Sn$_5$SbTe$_4$ (space group R-3m) / r2SCAN+rVV10 / weighted surface energy of the Wulff shape 0.41 J/m² / area fraction of the dominant facet family in the Wulff shape 22 % / flatness of the equilibrium crystal habit 1.01 / elongation ratio of the Wulff shape 1 / sphericity Ψ of the equilibrium particle shape 0.96 / E$_f$ of a 5 nm nanoparticle -0.117 eV/atom
TiTa$_4$W$_3$ (space group R3m) / DFT (r2SCAN) / weighted surface energy of the Wulff shape 2.89 J/m² / flatness of the equilibrium crystal habit 1.004 / elongation ratio of the Wulff shape 1 / sphericity Ψ of the equilibrium particle shape 0.95 / E$_f$ of a 5 nm nanoparticle 0.355 eV/atom
AlB2-type niobium diboride (space group P6/mmm) / DFT (r2SCAN) / weighted surface energy of the Wulff shape 1.80 J/m² / area fraction of the dominant facet family in the Wulff shape 100 % / flatness of the equilibrium crystal habit 1.04 / elongation ratio of the Wulff shape 1 / sphericity Ψ of the equilibrium particle shape 0.88 / E$_f$ of a 5 nm nanoparticle -0.618 eV/atom
In2BiAs (space group I-42d), face: (0 0 1) / DFT (r2SCAN) / weighted surface energy of the Wulff shape 0.42 J/m² / area fraction of the dominant facet family in the Wulff shape 63 % / flatness of the equilibrium crystal habit 1 / elongation ratio of the Wulff shape 1 / sphericity Ψ of the equilibrium particle shape 0.91 / E$_f$ of a 5 nm nanoparticle -0.101 eV/atom
Y$_2$ScIn (space group Cmcm) / DFT (r2SCAN) / weighted surface energy of the Wulff shape 1.08 J/m² / flatness of the equilibrium crystal habit 1.08 / elongation ratio of the Wulff shape 1.03 / sphericity Ψ of the equilibrium particle shape 0.95 / E$_f$ of a 5 nm nanoparticle -0.118 eV/atom
Ba$_2$NbO$_4$ (space group I4/mmm) / DFT (r2SCAN) / weighted surface energy of the Wulff shape 0.71 J/m² / area fraction of the dominant facet family in the Wulff shape 43 % / flatness of the equilibrium crystal habit 1.59 / elongation ratio of the Wulff shape 1 / sphericity Ψ of the equilibrium particle shape 0.85 / E$_f$ of a 5 nm nanoparticle -2.921 eV/atom
Ta$_4$Tc (space group R-3m) / DFT (r2SCAN) / weighted surface energy of the Wulff shape 2.875 J/m² / flatness of the equilibrium crystal habit 1 / elongation ratio of the Wulff shape 1.01 / sphericity Ψ of the equilibrium particle shape 0.96 / E$_f$ of a 5 nm nanoparticle 0.158 eV/atom
Mn5Co3 (space group Im-3m) / DFT (r2SCAN) / weighted surface energy of the Wulff shape 2.278 J/m² / area fraction of the dominant facet family in the Wulff shape 45 % / flatness of the equilibrium crystal habit 1 / elongation ratio of the Wulff shape 1 / sphericity Ψ of the equilibrium particle shape 0.97 / E$_f$ of a 5 nm nanoparticle 0.069 eV/atom